DFT results

an As vacancy near the interface of Al2O3 on cation-terminated In0.5Ga0.5As(001) (In0.5Ga0.5As side of interface 2 between the lower cation-terminated In0.5Ga0.5As(001) surface and Al2O3, depth 7.9 Å, site bonded to 2 Ga and 2 In) was studied in TASK (remark: one site in one model; shallow levels aren't counted), where its stable defect charge at E_F − E_V = 0, with E_V that of In0.5Ga0.5As equals 1 e and its lowest-energy charge state with the Fermi level at the In0.5Ga0.5As CBM equals -1 e.